Simulation summary

GaAs (space group F-43m), interstitial O at the Ga core of the Frank partial of vacancy type, Burgers vector 1/3⟨111⟩, line along ⟨110⟩, fault plane (111), lowest core structure found, one defect per 16.0 Å of line
functional: HSE06 on r2SCAN geometries
remark: not checked against measurements
most stable charge state (at the core, Fermi level at mid-gap): 0.00 e
most stable charge state (in the bulk, Fermi level at mid-gap): 0.00 e
transition level above the bulk valence band (0/-2, at the core): 0.93 eV
transition level above the bulk valence band (0/-2, in the bulk): 1.26 eV

extra Mn atom in OSG (SiCOH) in which one quarter of the bridges are CH₂, Fermi level in the centre of the gap
functional: DD-PBE0 on r2SCAN geometries
remark: not checked against measurements; the glass is a bond-switching model; no lower charge was tried
most stable charge state: 1 e

SiC (space group F-43m), O_C at the C core of the 90° Shockley partial dislocation, Burgers vector 1/6⟨112⟩, line along ⟨110⟩, glide plane (111), core structure: glide set, with the double-period reconstruction, one defect per 12.3 Å of line
functional: HSE06 on r2SCAN geometries
remark: not checked against measurements
most stable charge state (at the core, Fermi level at mid-gap): 0.00 e
most stable charge state (in the bulk, Fermi level at mid-gap): 2 e
transition level above the bulk valence band (+2/+1, in the bulk): 1.88 eV
transition level above the bulk valence band (+1/0, in the bulk): 2.18 eV